DFT results

crystal & system & method & remark & result \\
\hline
the gas-phase reaction TeMe(OiPr) → TeMe + OiPr & - & PBE0-D3(BJ) & not checked against measurements; spin-orbit coupling is treated only roughly & bond dissociation enthalpy at 298 K 204.8 kJ/mol; reaction entropy at 298 K and 1 bar 162 J/(mol K) \\
dissociative electron attachment to gas-phase WO2F yielding F⁻ and WO2 & - & B2GP-PLYP-D3(BJ)//ωB97X-D3(BJ) & not checked against measurements & thermochemical threshold energy at 0 K 2.88 eV \\
gaseous Cu(acac)(OH2) & acac: acetylacetonato & PBE0-D3(BJ) & - & dipole moment 2.43 D; HOMO energy -5.29 eV; calculated HOMO-LUMO gap 4.46 eV; zero-point energy 362.0 kJ/mol; standard entropy at 298 K 453 J/(mol K); harmonic wavenumber of the strongest infrared band 1653 cm-1 \\
fcc Ir Σ9[1-10](5 5 11)/(1 1 13) ATGB & - & r2SCAN & this method missed its lab check & grain boundary energy 1.435 J/m²; excess volume per area 0.21 Å \\